Task: estimate the r2SCAN meta-GGA result for B-site Sb in Al7BN8 [Cm] (ordered alloy).
Answer: distance from the Sb atom to its nearest neighbour, N (charge -2) 2.14 Å and displacement of the Sb atom from the lattice site (charge -2) 0.24 Å

Task: estimate the r2SCAN meta-GGA result for Ga-site Sb in wurtzite gallium nitride [P6_3mc].
Answer: distance from the Sb atom to its nearest neighbour, N (charge +1) 2.08 Å, displacement of the Sb atom from the lattice site (charge +1) 0.02 Å, distance from the Sb atom to its nearest neighbour, N (charge 0) 2.10 Å and displacement of the Sb atom from the lattice site (charge 0) 0.08 Å